Computed values

| crystal | symmetry | case | method | remark | result |
|---|---|---|---|---|---|
| Na2MgMnO4 | P2/m, No. 10 | - | r2SCAN+U | - | O2 release energy 4.90 eV per molecule; first-stage gravimetric O2 release capacity 4.2 % |
| BaCu2O2 | I41/amd, No. 141 | - | r²SCAN | - | O2 release energy 3.64 eV per molecule; first-stage gravimetric O2 release capacity 2.7 % |
| La3BiO6 | P21/m, No. 11 | - | r²SCAN | the crystal is unstable | O2 release energy 4.12 eV per molecule |
| BaBi2O4 | C2/m, No. 12 | - | r²SCAN | - | O2 release energy 4.55 eV per molecule; first-stage gravimetric O2 release capacity 3.9 % |
| Ag2GeTeO6 | R3, No. 146 | species: O2 | r²SCAN | - | O2 release energy 1.55 eV per molecule; first-stage gravimetric O2 release capacity 4.3 % |
| Ba2Bi2O5 | P21/c, No. 14 | - | r²SCAN | - | O2 release energy 5.05 eV per molecule; first-stage gravimetric O2 release capacity 2.1 % |